DFT results

With r2SCAN ΔSCF on r2SCAN+rVV10 geometries, we obtain for a C atom (bonded to 3 H and C) of intact adsorbed MeCHO on a-Si₃N₄ with 4.3 NH₂/nm² and 4.3 NH/nm² (at a coverage of 0.86/nm²) (remark: its lab check passed, but had no case like this; one small patch, and a learned potential made the glass; the surface is metastable, as it has a lower form; at best metastable, as a reacted form is lower) a core-level C 1s binding energy (from the vacuum level of the adsorbate-free surface, calibrated to one measured line) of 289.21 eV.

Calculations on a C atom (in C2H6Si; bonded to 3 H and Si; one of 2 alike) of the adsorbed product of the step O-H* + O-SiMe2(NMe2)* → (O)2SiMe2* + HNMe2 (earlier: SiMe2(NMe2)2 binds at O-H and loses NMe2 as HNMe2) on hydroxylated (0001) surface of α-Al₂O₃ with a bridging OH density of 15.3 nm⁻² (at a coverage of 0.73/nm²) with r2SCAN ΔSCF on r2SCAN+rVV10 geometries (remark: its lab check passed, but had no case like this; the product may have lower forms) yield a core-level C 1s binding energy (from the vacuum level of the adsorbate-free surface, calibrated to one measured line) of 288.13 eV.